First-principles data

Crystal, System, Method, Remark, Result
a 6-atom Ir cluster on Ir(111), "lowest form found, unreacted with the surface", PBEsol, "the same calculation in r2SCAN+rVV10 missed its lab check; a larger cell may hold a lower, longer shape", energy required to break up into separate 4- and 2-atom clusters on the surface 2.60 eV
Fe_6 cluster on monolayer MoS2, "lowest-energy geometry found, no chemical reaction with the support", HSE06+D3(BJ)//r2SCAN+rVV10, the same calculation in r2SCAN+rVV10 missed its lab check; rests on an intact structure that is metastable against reacting with the surface; the program warned about an electronic state; its magnetic state differs between methods; the flat form isn't level, energy required to break up into separate 4- and 2-atom clusters on the surface 2.25 eV
Ir_6 cluster on monolayer WS2, "lowest-energy geometry found, no chemical reaction with the support", HSE06+D3(BJ)//r2SCAN+rVV10, the same calculation in r2SCAN+rVV10 missed its lab check; rests on an intact structure that is metastable against reacting with the surface; the program warned about an electronic state, energy required to break up into separate 4- and 2-atom clusters on the surface 3.87 eV
"supported Ir_6 cluster on NH2- and NH-covered β-Si3N4(10-10) (4.5 and 4.5 per nm², respectively)", "lowest-energy geometry found, no chemical reaction with the support", HSE06+D3(BJ)//r2SCAN+rVV10, the same calculation in r2SCAN+rVV10 missed its lab check; may include a change of the surface itself; an atom lies within the surface; rests on an intact structure that is metastable against reacting with the surface, energy required to break up into separate 4- and 2-atom clusters on the surface 3.35 eV
"a 6-atom Mo cluster on bare Si0.5Ge0.5(100), with buckled dimers (p(2×2))", "lowest form found, unreacted with the surface", HSE06+D3(BJ)//r2SCAN+rVV10, "the same calculation in r2SCAN+rVV10 missed its lab check; may include a change of the surface itself; an atom lies within the surface; a much lower form may have been missed; a larger cell may hold a lower, longer shape; rests on an intact structure that is metastable against reacting with the surface; the program warned about an electronic state", energy required to break up into separate 4- and 2-atom clusters on the surface 0.82 eV
"a 6-atom Mg cluster on Si(111), with one H on each top Si atom", "lowest form found, unreacted with the surface", HSE06+D3(BJ)//r2SCAN+rVV10, "the same calculation in r2SCAN+rVV10 missed its lab check; a larger cell may hold a lower, longer shape; rests on an intact structure that is metastable against reacting with the surface", energy required to break up into separate 4- and 2-atom clusters on the surface 0.81 eV
Mo6 cluster adsorbed on clean GaN(10-10), "lowest-energy geometry found, no chemical reaction with the support", PBEsol, "the same calculation in r2SCAN+rVV10 missed its lab check; a larger cell may hold a lower, longer shape; rests on an intact structure that is metastable against reacting with the surface; the program warned about an electronic state; the flat form isn't level", energy required to break up into separate 4- and 2-atom clusters on the surface 2.36 eV; energy required to break up into separate 3- and 3-atom clusters on the surface 3.03 eV
Rh_6 cluster on monolayer MoSe2, "lowest-energy geometry found, no chemical reaction with the support", HSE06+D3(BJ)//r2SCAN+rVV10, the same calculation in r2SCAN+rVV10 missed its lab check; rests on an intact structure that is metastable against reacting with the surface, energy required to break up into separate 4- and 2-atom clusters on the surface 1.68 eV
Ta_6 adsorbed on O-for-N substituted TiN(111) (the next N layer fully replaced by O), "lowest-energy geometry found, no chemical reaction with the support", RPBE, "the same calculation in r2SCAN+rVV10 missed its lab check; a much lower form may have been missed; a larger cell may hold a lower, longer shape; rests on an intact structure that is metastable against reacting with the surface; an idealized termination", energy required to break up into separate 4- and 2-atom clusters on the surface 3.84 eV
"Al_6/θ-TaN(0001):NH (1 ML, on the next N sites)", "lowest-energy geometry found, no chemical reaction with the support", PBEsol, the same calculation in r2SCAN+rVV10 missed its lab check; rests on an intact structure that is metastable against reacting with the surface; an idealized termination, energy required to break up into separate 4- and 2-atom clusters on the surface -0.49 eV
a 6-atom Mo cluster on monolayer WSe2, "lowest form found, unreacted with the surface", HSE06+D3(BJ)//r2SCAN+rVV10, the same calculation in r2SCAN+rVV10 missed its lab check; rests on an intact structure that is metastable against reacting with the surface, energy required to break up into separate 4- and 2-atom clusters on the surface 3.89 eV
6-atom Cu cluster on bare bixbyite In2O3(111), "lowest-energy geometry found, no chemical reaction with the support", PBEsol, the same calculation in r2SCAN+rVV10 missed its lab check; rests on an intact structure that is metastable against reacting with the surface, energy required to break up into separate 4- and 2-atom clusters on the surface 0.98 eV